- Pt₄GeV (No. 187): LAK magnetization M 0.30 μ_B/atom
- Ba2LaMnO5 (P21): r2SCAN magnetization M 0.44 μ_B/atom
- Mn3FeGe4 (R3), at 2 GPa: PBEsol magnetization M 0.89 μ_B/atom
- Co2Pt3Al5 (Cmmm), on the lattice of Co2Ni3Al5: PBEsol magnetization M 0.04 μ_B/atom
- V6GaSi (Pm-3): AM05 magnetization M 0.15 μ_B/atom
- LiLaVO4 (P4/nmm), spins alternating (100) planes: PBE magnetization M 0.00 μ_B/atom
- VS2, sheet, -0.75% uniaxial strain along a shortest lattice vector: LDA magnetization M 0.00 μ_B/atom
- Ga₂FeGd (No. 65): PBE magnetization M 2.20 μ_B/atom
- Mg3NiP2O9 (C2/m): PBE+U magnetization M 0.13 μ_B/atom
- ReMoTe₄ (No. 187), at p = 3 GPa: HSEsol magnetization M 0.17 μ_B/atom
- MnSeO₄ (No. 63): BLYP (remark: not the ground state) magnetization M 0.83 μ_B/atom
- CuMnSb (I-4m2): WC magnetization M 0.00 μ_B/atom